First-principles data

| Compound | Space group | System | Theory | Result |
|---|---|---|---|---|
| tetragonal Zr2Hf3C2N3 | I4mm | (110)-oriented surface, 6.8-Å-thick slab | DFT-HSE06 | vacuum work function 2.53 eV |
| layered perovskite TiSr2O4 | - | (100)-oriented surface, 7.7-Å-thick slab | SevenNet-0 (machine-learned potential) | E_surf 0.88 J m-2 |